First-principles data

formula, symmetry, system, experimental value, functional, remark, formation energy [eV]
2H-tungsten diselenide, -, "neutral W vacancy (VW), 24-atom cell, W-rich", -, PBE+D3(BJ), -, 4.83
MoGaAs, "Fmm2, #42", "neutral Mo on the As site (MoAs), under +0.8% of biaxial strain in the (110) plane, 27-atom cell, from the pure elements", -, rev-vdW-DF2, doubtful: it includes the strain energy of another functional's geometry, 2.13
wurtzite gallium(III) phosphide, -, "neutral P vacancy (VP), 36-atom cell, Ga-rich", -, DFT (LDA), doubtful: it includes the strain energy of another functional's geometry, 2.92
AlInGa2S6, "R3, #146", "neutral S vacancy (VS) (site 2 of 2), 30-atom cell, from the pure elements", -, PET-OMAD-S+D3(BJ) (machine-learned potential), -, 2.66
Mg4ZnO5, R-3m, "neutral Mg vacancy (site 1 of 2), 40-atom cell, from the pure elements", -, DFT-PBE, -, 8.05
half-Heusler LuPtBi, -, "neutral Lu vacancy (VLu), 24-atom cell, from the pure elements", -, PET-MAD-S 1.6 (machine-learned potential), -, 3.68
ZrNb2TaSi8, "C222, #21", "neutral Si vacancy (VSi) (next to 3 Nb, 9 Si and 2 Zr), 36-atom cell, from the pure elements", -, r2SCAN+rVV10, doubtful: it includes the strain energy of another functional's geometry, 1.94
Mg2Zn3S5, "Cm, #8", "neutral Mg on the Zn site (MgZn) (site 3 of 3), 30-atom cell, from the pure elements", -, PET-MAD-S 1.6+D3(BJ) (machine-learned potential), -, -1.32
Cu2Zn, I4/mmm, "neutral N interstitial, 27-atom cell, from the pure elements", -, DFT-PBEsol, -, 1.93
SnSi3Ge4, "P3m1, #156", "neutral Ge vacancy (VGe) (site 4 of 4), 32-atom cell, from the pure elements", -, LAK, doubtful: it includes the strain energy of another functional's geometry, 3.78
Sc2Au2SnGe, "P-4m2, #115", "neutral native Sn interstitial (Sn_i), 24-atom cell, from the pure elements", -, PET-OMat-S (machine-learned potential), -, 1.87
CaMnCoP2, I-4m2, "neutral Mn vacancy, 25-atom cell, from the pure elements", -, DFT-PBEsol, -, 1.09
SnSi4C5, "R3m, #160", "neutral Sn on the Si site (SnSi) (site 3 of 4), 30-atom cell, from the pure elements", -, DFT-PBE, -, 2.34
In2PAs, "Pm, #6", "neutral As vacancy (VAs) (site 3 of 3), 24-atom cell, from the pure elements", -, PBE+D3(BJ), doubtful: it includes the strain energy of another functional's geometry, 2.17
Ta2TiMoS8, Pmm2, "neutral Mo-on-Ta antisite (site 2 of 2), 24-atom cell, from the pure elements", -, r2SCAN+rVV10, doubtful: it includes the strain energy of another functional's geometry, 0.62
rhombohedral Sb, R-3m, "neutral Sb vacancy, 32-atom cell, from the pure elements", "Sb (rhombohedral, R-3m): vacancy formation energy = 1.4 eV", DFT-r2SCAN, doubtful: it includes the strain energy of another functional's geometry, 1.58